barium gold oxide Ba5Au2O8 in I4/mmm, tetragonal by PBEsol (remark: without LO-TO splitting) => highest zone-center phonon 557 cm-1
beryllium zinc oxide BeZnO2 in I-42d, tetragonal by SevenNet-l3i5 (machine-learned potential) => volume 9 Å³/atom
aluminum bismuth oxide AlBiO4 in Cmmm, orthorhombic by r2SCAN => computed smallest direct gap 0.352 eV
Ir2RhCu intermetallic in Pmm2, orthorhombic by PBEsol => density of states within about 0.2 eV of the Fermi level 1.026 states/eV per atom, mean Fermi velocity 3.448 10⁵ m/s, shear modulus (Hill average) 144.2 GPa, Young's modulus (Hill average) 373.2 GPa, Drude plasma energy (mean over directions) 5.821 eV, resistivity times mean free path, ρλ (mean over directions) 6.797 10⁻¹⁶ Ω m²
Ti4Co3Cu in Pmmm by PET-OMat-S (machine-learned potential) => shear modulus (Hill average) 44.58 GPa, Young's modulus (Hill average) 121.7 GPa, Poisson's ratio (Hill average) 0.365, longitudinal speed of sound in a polycrystal 5.611 km/s, transverse speed of sound in a polycrystal 2.590 km/s, elastic Debye temperature 364.9 K
Ag4PbSiS6 in Cm by MACE-MPA-0 (machine-learned potential) => volume 24 Å³/atom
Co3Ga2B2 in Cmmm, on the lattice of Co3Al2B2 by r2SCAN => lowest optical phonon at the zone centre (negative if imaginary) 86.49 cm⁻¹
CrTi2SiC4 in P3m1, trigonal by PBEsol => shear modulus (Hill average) 60.21 GPa, Young's modulus (Hill average) 163.0 GPa, elastic constant C11 298.3 GPa, elastic constant C12 145.3 GPa, elastic constant C13 143.0 GPa, elastic constant C33 229.9 GPa
hafnium titanium selenide Hf2TiSe6 in P-3m1, trigonal by HSE06+D3(BJ) (remark: without LO-TO splitting) => highest zone-center phonon 311 cm-1
Ta2Mn3Be intermetallic in R-3m, rhombohedral by OFR2 => density of states within about 0.2 eV of the Fermi level 1.065 states/eV per atom
Ir3Al5 intermetallic in P2/m, monoclinic by rev-vdW-DF2 => density of states within about 0.2 eV of the Fermi level 0.307 states/eV per atom
CuMoO4-III in P-1, triclinic, -4.5% (010) biaxial strain by LDA (remark: not the ground state) => density of states within about 0.4 eV of the Fermi level 0.409 states/eV per atom, largest spin moment on one atom 0.000 μB
RuO2 in Pa-3 by SCAN => density of states within about 0.4 eV of the Fermi level 0.518 states/eV per atom
Rb3BAs2 in C2/c, monoclinic, under +3.6% shear between [001] and [010] by r2SCAN (remark: without LO-TO splitting) => highest zone-center phonon 992 cm-1
K4H2ClBr in P2/m, monoclinic, at p = 6 GPa by PBEsol => volume 22 Å³/atom
Sn3SeS5 in R3, rhombohedral by r2SCAN+D3(BJ) => volume 24 Å³/atom